Calculated properties

We ran DFT-PBEsol on ZrTiN2 (space group Cmmm) (-0.5% biaxial strain in the (010) plane) and found that its density of states N(E) averaged over approximately EF ± 0.4 eV is 0.375 states/eV per atom, its E(ε) − E(0) is 0.953 meV per atom and its avg. in-plane stress (+ = tension) is -2.765 GPa.

We ran DFT-PBE on AlGa3O6 (space group R3) (-1% biaxial strain in the (0001) plane) and found that its direction-averaged hole mass mh (harmonic mean) is 1.432 m_e, its E(ε) − E(0) is 2.886 meV per atom and its avg. in-plane stress (+ = tension) is -4.762 GPa.

When CsZnVF6 (space group Imma) is calculated with PBE+U, the cell parameter a is 7.417 Å, the length of lattice vector b is 7.626 Å and the c is 10.66 Å.

We ran DFT-PBEsol on scandium oxysulfide (space group P63/mmc) (+1% uniaxial strain along [1-100]) and found that its ε(0) is 17.

We ran MACE-MPA-0 (machine-learned potential) on lithium niobate (space group P4mm) and found that its energy difference ΔE with respect to the R3m phase is -31.20 meV per atom.

When AuInI4 (space group C2/m) (at 4 GPa) is calculated with MACE-MPA-0+D3(BJ) (machine-learned potential), the V/N is 30 Å³ per atom.

When Ba2TiSnO6 (space group P4/mmm) is calculated with DFT-PBE (remark: doubtful), the direction-averaged hole mass mh (harmonic mean) is 1.300 m_e.

When MgSn3Cd2O6 (space group P4mm) (at 4.5 GPa) is calculated with HSE06@PBE, the calculated electronic band gap is 0.6 eV.